formula & case & method & remark & ε(-1/-2) − E$_{VBM}$, 4H-SiC [eV] \\
\hline
a Si vacancy with added H near the interface of SiO2 on the polar faces of 4H-SiC & 0.7 Å into the 4H-SiC from interface 1, the Si face, (0001), of 4H-SiC against SiO2 & HSE06 & one site in one model; a broken-symmetry spin state; this method missed its lab check & 1.88 \\